First-principles data

Within RPBE-D3//r2SCAN+rVV10, SiMe3Cl adsorbed on bare tetragonal SrTiO3(001), SrO-ended (coverage 0.83 per nm², intact) (remark: not checked against measurements; the real surface's reconstruction is left out; at best metastable, as a reacted form is lower in r2SCAN+rVV10) is found to have an adsorption energy (negative if bound) of -0.72 eV. atomic Cl adsorbed on Rh(211) precovered with 5.6 Cl per nm² (1.07 nm² cell) was studied in optB88-vdW//rev-vdW-DF2 (remark: the same calculation in rev-vdW-DF2 missed its lab check on clean surfaces), where its adsorption energy E_ads (negative = bound) equals -2.85 eV and its coverage-induced change in adsorption energy from the clean surface (positive if weaker) equals 0.99 eV. MeOH adsorbed on Ge(111), with one Cl on each top Ge atom (coverage 0.80 per nm², intact) was studied in HSE06-D3//r2SCAN+rVV10 (remark: not checked against measurements), where its adsorption energy (negative if bound) equals -0.19 eV. Within optB88-vdW//rev-vdW-DF2, IrF6 on IrSi(011) (axes b < a < c), Si termination, precovered with 10.2 H per nm² (1.57 nm² cell) (remark: the same calculation in rev-vdW-DF2 missed its lab check on clean surfaces) is found to have an adsorption energy E_ads (negative = bound) of -4.06 eV. adsorbed Cl on CH2CHCH2-precovered (2.9 nm⁻²) Ni-terminated δ-Ni2Si(100) (cell axes ordered b < a < c) (1.05 nm² cell) was studied in RPBE//rev-vdW-DF2 (remark: the same calculation in rev-vdW-DF2 missed its lab check on clean surfaces), where its adsorption energy E_ads (negative = bound) equals -2.69 eV and its coverage-induced change in adsorption energy from the clean surface (positive if weaker) equals 0.39 eV. Within r2SCAN+rVV10//rev-vdW-DF2, Si2Cl6* on acac-precovered NiSi(111) (mixed Ni–Si termination, 1.9 acac ligands/nm²) (1.54 nm² cell, acac: acetylacetonate) (remark: the same calculation in rev-vdW-DF2 missed its lab check on clean surfaces) is found to have an adsorption energy E_ads (negative = bound) of -0.67 eV. Within RPBE//rev-vdW-DF2, C6H6-precovered Mo(110) (1.1 C6H6 per nm²) with adsorbed Mo(C6H6)2 (1.75 nm² cell) (remark: the same calculation in rev-vdW-DF2 missed its lab check on clean surfaces) is found to have an adsorption energy E_ads (negative = bound) of 0.24 eV. Within HSE06-D3//r2SCAN+rVV10, Sn(NMe2)4 adsorbed on GaN(0001), with NH2 on three in four of the top Ga atoms and NH3 on the rest (coverage 0.95 per nm², intact) (remark: not checked against measurements; the slab has an unscreened polarization field) is found to have an adsorption energy (negative if bound) of -0.73 eV.